{"compound": "NbS₆Se₂W₃", "space_group": "Imm2", "system": "substitutional Bi on the Se site, 1/4 substitution", "method": "HSE06+D3(BJ)", "remark": "doubtful: the cell isn't fully relaxed", "substitution energy [eV]": 2.3}
{"compound": "ordered Cd₀.₃₇₅Zn₀.₆₂₅Te", "space_group": "P1", "system": "substitutional Cl on the Te site (site 7 of 8), 1/16 substitution", "method": "DFT-PBEsol", "substitution energy [eV]": 0.4}